Calculated properties

HSE06 run on Hg₂ZnS₂Se(11-20) (P3m1), 6.2 Å thick finished: calculated Eg^dir = 1.997 eV
PBE+D3(BJ) run on ordered Ge₀.₅Si₀.₅CrTe₃ (R3) finished: atomic volume = 26.5 Å³ per atom
PBEsol run on Hf₄CN₂ (I-4m2) finished: N(E) within ~0.2 eV of EF = 0.562 states/eV per atom
PBE run on Sc₅InN₆(010) (Cmmm), 20.5 Å thick finished: ionization potential (IP) = 3.92 eV
PBE run on InAlNSb(11-20) (P3m1), 5.8 Å thick (remark: doubtful) finished: N(E) within ~0.2 eV of EF = 0.090 states/eV per atom
SevenNet-0 (machine-learned potential) run on CsRbSnBr₆ (F-43m) finished: heat of formation = -1.37 eV/atom
rev-vdW-DF2 run on Sn₂GeSe₆ (C2/m), freestanding sheet, 2-layer stack finished: conduction band minimum below the vacuum level = 5.77 eV
PBE run on WIrO₄(010) (Cmmm), 10.1 Å thick finished: N(E) within ~0.2 eV of EF = 0.438 states/eV per atom